DFT results

Ga₃Ge₂ [R3̄m, #166], on the lattice of Sn3Ge2; optB88-vdW (remark: doubtful: a control may not isolate what it is meant to, or may not be quite as described); density of states within about 0.2 eV of the Fermi energy: 0.372 states/eV per atom
LuNi2B2C [I4/mmm]; DFT (PBE); density of states within about 0.2 eV of the Fermi energy: 0.489 states/eV per atom
TiAl [P4/nmm], -1.5% uniaxial strain along [100]; vdW-DF-cx; density of states within about 0.2 eV of the Fermi energy: 0.917 states/eV per atom; ⟨vF⟩: 2.708 10⁵ m/s; E_strain: 1.727 meV atom⁻¹; uniaxial stress σ (positive in tension): -2.504 GPa
Bi₃N₅ [Imm2, #44]; DFT-LDA (remark: doubtful); density of states within about 0.2 eV of the Fermi energy: 0.227 states/eV per atom
WNbSi2 [Immm], on the lattice of TiNbSi2; optB88-vdW; density of states within about 0.2 eV of the Fermi energy: 0.592 states/eV per atom; ⟨vF⟩: 6.784 10⁵ m/s
WSnSi [Cmcm, #63], on the lattice of WGeSi; DFT-LDA (remark: doubtful); density of states within about 0.2 eV of the Fermi energy: 0.111 states/eV per atom
CrMoN2 [R-3m]; r2SCAN meta-GGA (remark: not the ground state); density of states within about 0.2 eV of the Fermi energy: 0.429 states/eV per atom; ⟨vF⟩: 4.799 10⁵ m/s; spin polarisation in the vicinity of the Fermi level: 29.87 %; largest atomic spin magnetic moment: 2.774 Bohr magnetons
CoNiSi2 [P4mm], on the lattice of PtNiSi2; DFT-LDA; density of states within about 0.2 eV of the Fermi energy: 0.545 states/eV per atom; ⟨vF⟩: 3.099 10⁵ m/s